Computed values

Calculations on a surface N atom (bonded to 2 Si, and to Ta of the adsorbate; 0.1 Å below the adsorbate-free surface's top heavy atom) beside reacted Ta(NMe2)5 (split into C8H23N4Ta (on N and Si), H (on N) and C2H6N (on Si)) on pristine β-Si$_3$N$_4$(0001) (at a coverage of 0.67/nm²) with r2SCAN on r2SCAN+rVV10 geometries (remark: the surface is metastable, as it has a lower form; other products may be lower) yield a Bader atomic charge q(N) in the electronic ground state of -2.15 e and an atoms-in-molecules (AIM) charge on N with the core vacancy present and its charge counted of -1.64 e.
Calculations on the C$_{\mathrm{N}}$–B$_{\mathrm{N}}$ center in h-BN (defect charge +3, lattice constants taken from experiment) with r2SCAN yield a mean Bader charge per atom for 2 N atoms lying 3.1 Å from the defect center of -2.21 e, a QTAIM charge of a single B atom 3.3 Å away from the defect centre of 2.20 e, a QTAIM charge of a single B atom 3.5 Å away from the defect centre of 2.20 e and a QTAIM charge of a single N atom 3.9 Å away from the defect centre of -2.22 e.
With r2SCAN on r2SCAN+rVV10 geometries, we obtain for an N atom (bonded to 2 C and Si, and to Si of the surface) of intact adsorbed SiMe2(NMe2)2 on (101) face of alpha-cristobalite (SiO$_2$) bearing 4.9 fluorine atoms per square nanometer (at a coverage of 0.61/nm²) a Bader atomic charge q(N) in the electronic ground state of -1.52 e, an atoms-in-molecules (AIM) charge on N with the core vacancy present and its charge counted of -1.33 e and an adsorbate's uptake of Bader electrons in response to core ionisation (overstates the charge transfer) of 0.13.
With r2SCAN, we obtain for Mg on Al's site next to S on N's site in wurtzite AlN in P63mc (charge 0) a mean Bader charge per atom for 3 N atoms lying 2.4 Å from the defect center of -2.36 e, a mean Bader charge per atom for 3 Al atoms lying 2.8 Å from the defect center of 2.38 e, a mean Bader charge per atom for 2 Al atoms lying 3.2 Å from the defect center of 2.40 e, a QTAIM charge of a single N atom 3.4 Å away from the defect centre of -2.40 e, a QTAIM charge of a single N atom 3.7 Å away from the defect centre of -2.42 e and a mean Bader charge per atom for 3 Al atoms lying 3.7 Å from the defect center of 2.40 e.
With r2SCAN, we obtain for an Au$_{\mathrm{i}}$ center in GaN (charge +1, atom: N with 3 Ga at 1.90 to 2.04 Å and 1 Au at 1.97 Å, 2.0 Å from the defect) a ground-state q$_{Bader}$(N) of -1.44 e and a change in N Bader charge relative to the perfect crystal of 0.17 e.
Calculations on an N atom (bonded to N) of intact adsorbed N2O on OH-terminated m-HfO$_2$(001) (7.6 bridging OH nm⁻²) (at a coverage of 0.95/nm²) with r2SCAN on r2SCAN+rVV10 geometries (remark: less sure, as electrons probably drifted into a level that the hole pulls down) yield an atoms-in-molecules (AIM) charge on N with the core vacancy present and its charge counted of -0.20 e and an adsorbate's uptake of Bader electrons in response to core ionisation (overstates the charge transfer) of 0.31.
With r2SCAN on r2SCAN+rVV10 geometries, we obtain for an N atom (in C6H16HfN2; bonded to 2 C and Hf, and to Zr of the surface) of the adsorbed product of the step O-H* + O-Hf(NEtMe)3* → (O)2Hf(NEtMe)2* + HNEtMe (earlier: Hf(NEtMe)4 binds at O-H and loses NEtMe as HNEtMe) on OH-terminated m-ZrO$_2$(-111) (4.5 bridging OH nm⁻²) (at a coverage of 0.75/nm²) (remark: the product may have lower forms) a Bader atomic charge q(N) in the electronic ground state of -1.29 e, an atoms-in-molecules (AIM) charge on N with the core vacancy present and its charge counted of -1.21 e and an adsorbate's uptake of Bader electrons in response to core ionisation (overstates the charge transfer) of 0.25.
With r2SCAN on r2SCAN+rVV10 geometries, we obtain for an N atom (bonded to 2 C and Sn, and to W of the surface; one of 2 alike) of intact adsorbed Sn(NMe2)4 on bare (110)-oriented tungsten surface (at a coverage of 0.88/nm²) (remark: at best metastable, as a reacted form is lower) a Bader atomic charge q(N) in the electronic ground state of -1.28 e, an atoms-in-molecules (AIM) charge on N with the core vacancy present and its charge counted of -1.23 e and an adsorbate's uptake of Bader electrons in response to core ionisation (overstates the charge transfer) of 0.64.